Computed values

crystal, space group, case, theory, remark, result
orthorhombic Mg2AgF5, "Cmcm, no. 63", "O_i^{0}, 48-atom cell", WC, -, calculated largest Eg near the Fermi energy 1.868 eV; calculated gap between the highest occupied and lowest unoccupied levels 0.208 eV
orthorhombic Hf2CuSi4(001) slab, "Cmcm, no. 63", 9.1 Å film, HSE, -, work function Φ 4.45 eV
monoclinic Sn2InSbSe5, "P21, no. 4", "Bi_Sn (2-fold site), 1 in 8", r2SCAN-L, doubtful: it includes the strain energy of another functional's geometry, substitution energy 0.58 eV
rhombohedral BaCaIrGa(11-20) slab, "R3m, no. 160", 4.3 Å film, GGA-PBEsol, -, work function Φ 2.60 eV
cubic In3Au, "Fm-3m, no. 225", -, RPA@r2SCAN, -, ΔEf 0.02 eV per atom
KMg2Cd2As3, R-3m, "neutral K vacancy, 32-atom cell, from the pure elements", GGA-PBEsol, -, E_f 2.22 eV
orthorhombic PtPd8Sn2(001) slab, "Immm, no. 71", 5.9 Å film, r2SCAN+SOC, -, work function Φ 4.86 eV
monoclinic Cs2Cd2SPo2, "C2/m, no. 12", -, GGA-PBEsol, -, direction-averaged hole mass mh (harmonic mean) 0.339 m_0; arithmetic mean of the Voigt and Reuss shear moduli 8.14 GPa; Young's modulus E in the Hill approximation 20.90 GPa; Poisson's ratio (Voigt–Reuss–Hill average) 0.283; polycrystalline longitudinal elastic wave velocity vl 2.143 km s⁻¹
tetragonal LuPd2Si2, "I4/mmm, no. 139", "V_Si^{0}, 25-atom cell, from the pure elements", HSE, doubtful: it includes the strain energy of another functional's geometry, E_f 2.12 eV
rhombohedral Hf3SSe2Te3, "R3, no. 146", "isolated sheet, 1 layer", BEEF-vdW, -, ΔEf -1.05 eV per atom
monoclinic BiNbO4, "C2/c, no. 15", "W_Nb, 1 in 4", r2SCAN+D3(BJ)-ATM, -, substitution energy 2.93 eV
monoclinic AlB2P2As(100) slab, "C2, no. 5", 5.1 Å film, GGA-PBEsol, -, work function Φ 4.93 eV